Computed values

At the r2SCAN+rVV10 level, the reaction La-O + H2O → La-OH + H-O of one molecule with one La-O bond in LaAlO₃ in the amorphous state (at one 2.67 Å bond picked as typical, with the attacked La bonded to 7 O, and the leaving O to 1 Al and 3 La at angles of 100°, 102° and 103° to the bond, before the molecule comes) (remark: a learned potential made the glass) shows a Bader charge of the attacked La of 2.15 e and a Bader charge of the leaving O of -1.54 e.